{"formula": "Ti2CoIn", "sg": "C2/m", "xc": "GGA-PBEsol", "cell volume per atom [Å3/atom]": 16.3}
{"formula": "ordered Ga0.6Al0.4Sb", "sg": "C2", "xc": "r2SCAN meta-GGA", "cell volume per atom [Å3/atom]": 29.1}
{"formula": "YAl2In3Te6", "sg": "C2/m", "xc": "PET-OMAD-S (machine-learned potential)", "cell volume per atom [Å3/atom]": 28.8}
{"formula": "ordered In0.6Ga0.2Al0.2Sb", "sg": "Imm2", "xc": "HSE06 hybrid DFT", "cell volume per atom [Å3/atom]": 32.6}
{"formula": "AlGaSe3", "sg": "Cc", "xc": "GGA-PBEsol", "cell volume per atom [Å3/atom]": 27.4}
{"formula": "WIr2Al", "sg": "P4/mmm", "xc": "DFT-LDA", "cell volume per atom [Å3/atom]": 13.9}
{"formula": "CoPt3Cu3Ni", "sg": "C2", "xc": "EAM (force field)", "cell volume per atom [Å3/atom]": 12.3}
{"formula": "TaSi2C3", "sg": "I-4m2", "xc": "GGA-PBEsol", "cell volume per atom [Å3/atom]": 11.6}